Simulation summary

[HSE03+SOC] ZrTiTe4 (P2/m), -1% uniaxial strain along [001]: calculated electronic band gap = 0.00 eV
[GGA-PBEsol] InGa3As4 (P-4m2): lowest optical-branch frequency at the BZ center (negative for an imaginary mode) = 50.93 cm^-1, average lattice thermal conductivity at room temperature = 18.29 W/m-K, lattice contribution to the thermal conductivity normal to the c axis at room temperature = 19.73 W/m-K, κL,c(300 K) = 15.40 W/m-K, Tr(κL)/3 at room temperature with zero isotopic mass variance = 18.45 W/m-K
[GGA-PBEsol] ordered In0.25Ga0.5Al0.25Sb (C2/m): enthalpy of formation = 0.05 eV per atom
[r2SCAN meta-GGA] Nb2W5 (R-3m), +1% biaxial strain in the (0001) plane: mean atomic volume = 16.6 Å3/atom
[HSEsol] TiVSi (P4/nmm), uniaxial strain ∥ [100]: +2%: calculated electronic band gap = 0.00 eV
[PBEsol+DMFT] Zr2FeIn (P4/mmm): long-time d-shell moment in the paramagnet (maximum over sites) = 0.737 Bohr magnetons, instantaneous d-shell moment (maximum over sites) = 1.835 Bohr magnetons, effective mass enhancement = 1.672
[GGA-PBEsol] In4GaP4Sb (R3m): mean atomic volume = 26.0 Å3/atom
[r2SCAN+D3(BJ)-ATM] KAsF4 (C2), +1.5% biaxial strain in the (001) plane: mean atomic volume = 16.9 Å3/atom
[GGA-PBEsol] CoNbO3 (R-3) (remark: not the ground state): G_VRH = 18.03 GPa, Young's modulus (Voigt–Reuss–Hill average) = 52.20 GPa, single-crystal elastic constant C11 = 207.9 GPa, single-crystal elastic constant C12 = 170.4 GPa, single-crystal elastic constant C13 = 146.4 GPa, single-crystal elastic constant C33 = 176.5 GPa
[PBEsol+D3(BJ)] ordered La2Al2Se0.5S0.5 (C2/m) (remark: doubtful: it includes the strain energy of another functional's geometry): alloy formation enthalpy from the R-3m parent compounds La2Al2Se and La2Al2S = 2.349 meV/atom
[r2SCAN+D3(BJ)] Al3As3Si3SeS2 (P31m): harmonic average of the effective mass of holes over crystal directions = 0.446 mₑ, Γ-point frequency of the computational cell's topmost phonon branch = 509.2 cm^-1, alloy formation enthalpy from the P3m1 parent compounds AlAsSiS and AlAsSiSe = -1.757 meV/atom
[SCAN] ZrTiPd (P4/nmm): density of states within about 0.2 eV of the Fermi energy = 0.774 states/eV per atom
[vdW-DF3-opt2] IrIn2 (I4/mcm): density of states within about 0.2 eV of the Fermi energy = 0.485 states/eV per atom
[TPSS] CaMgGe (F-43m): enthalpy of formation = -0.52 eV per atom
[r2SCAN meta-GGA] w-AlN, uniaxial strain ∥ [0001]: +2%: mean lateral strain ε_lat = -0.350 %
[MACE-MPA-0 (machine-learned potential)] Hf4CO3 (P4/mmm): incompressibility = 230 GPa
[HSE06 hybrid DFT] SrCu2Si (P63/mmc): calculated electronic band gap = 0.00 eV
[r2SCAN meta-GGA] LaZrN2 (R-3m), on the lattice of YZrN2: mean nearest-neighbour (NN) spacing = 2.300 angstrom, mean distance between the lanthanum site and the 6 closest atoms = 2.504 angstrom
[GGA-PBEsol] Ag2LiSb (P63/mmc): density of states within about 0.4 eV of the Fermi energy = 0.141 states/eV per atom, Γ-point frequency of the computational cell's topmost phonon branch = 370.6 cm^-1
[MACE-MPA-0 (machine-learned potential)] ScAlTa2O8 (Imm2): lowest optical-branch frequency at the BZ center (negative for an imaginary mode) = 91.18 cm^-1
[AM05] FeRuIr6 (Cmmm) (remark: not the ground state): density of states within about 0.4 eV of the Fermi energy = 1.030 states/eV per atom, spin polarisation in the vicinity of the Fermi level = 0.28 %, largest on-site spin moment = 2.309 Bohr magnetons
[optB88-vdW] SrNi2As2 (I4/mmm), +3% (100) biaxial strain: lowest optical-branch frequency at the BZ center (negative for an imaginary mode) = -63.69 cm^-1
[r2SCAN meta-GGA] ordered MnFe2Al0.5In2.5 (I4/mmm): mean atomic volume = 16.5 Å3/atom
[BEEF-vdW] CdSnO3 (R3c): harmonic average of the effective mass of holes over crystal directions = 2.382 mₑ